DFT results

formula & case & theory & remark & result \\
\hline
SiO2 (amorphous, F coverage 4.1 nm⁻²) & etch step (*O)SiF3 + H2O(g) → *OH + SiF3(OH)(g) (H2O breaking the last Si-O back bond; once the site has reacted with 1 HF), Si site with initial Si-F bond lengths of 1.56, 1.57 and 1.57 Å and Si-O of 1.61 Å, cleavage of the 1.61 Å bond, 1.45 nm² surface cell & rev-vdW-DF2//r2SCAN+rVV10 & r2SCAN+rVV10 missed its lab check on barriers; one patch of a glass that a learned potential made; one site of one small amorphous model; the surface is metastable, as it has a lower form & reaction barrier measured from the adsorbed initial state 0.86 eV; energy of the transition state with respect to the infinitely separated reactants 0.59 eV; reverse activation barrier with respect to the adsorbed final state 1.11 eV; overall energy barrier (largest increase from any state to a subsequent one, including desorption) 0.86 eV \\
adsorbate-free Si(001)-(2×1) & reaction H2O(g) → OH* + H* (dissociative adsorption) at the two atoms of one dimer (bare Si and bare Si), periodic surface cell, 2.36 nm² & r2SCAN+rVV10 & this method missed its lab check on barriers & activation energy with respect to the adsorbed reactant 0.36 eV; ETS − E(separated reactants) -0.58 eV; barrier for the reverse reaction 2.13 eV \\